Formula & Space group & System & Method & Remark & Result \\
\hline
VTa$_4$NbC$_6$ & P$\bar{3}$m1 & neutral vanadium antisite on the tantalum site (site 1 of 2), 48-atom supercell & PBEsol & - & density of states N(E) averaged over approximately E$_F$ ± 0.4 eV 0.361 states/eV per atom \\
Zr4CoGa & P4/mcc & neutral Zr-on-Ga antisite, 24-atom cell & LDA & - & density of states N(E) averaged over approximately E$_F$ ± 0.4 eV 1.226 states/eV per atom \\
SrHfO$_3$ & R$\bar{3}$c & vanadium incorporated on the hafnium sublattice, 1/6 substitution & MS-PBEl & doubtful: it includes the strain energy of another functional's geometry & substitutional energy 3.5 eV \\
Pb3SeTe2 & P-1 & neutral Te vacancy (site 2 of 3), 24-atom cell & PBEsol & - & average outward relaxation of the first-neighbor shell around the defect -0.095 Å; maximum change in position of a host atom 0.127 Å \\
Cu$_6$InSn & P$\bar{6}$m2 & - & r2SCAN+D3(BJ) & - & atomic volume 14 Å3/atom \\
NiBi2O6 & Pnnm & neutral Bi interstitial, 36-atom cell, from the pure elements & PBEsol & - & defect formation enthalpy ΔH$_f$ -2.1 eV \\
Sn$_4$S$_3$Se$_2$Te$_3$ & P3m1 & neutral sulfur antisite on the tin site ($\mathrm{S_{Sn}}$) (site 2 of 4), supercell size: 36 atoms, reference: pure elements & r2SCAN+SOC & doubtful: it includes the strain energy of another functional's geometry & defect formation enthalpy ΔH$_f$ 1.4 eV \\
Ca$_3$Ni$_4$Si$_4$ & I$\bar{4}$3m & neutral missing calcium atom ($\mathrm{v_{Ca}}$), supercell size: 33 atoms, reference: pure elements & PBEsol & - & defect formation enthalpy ΔH$_f$ 2.4 eV \\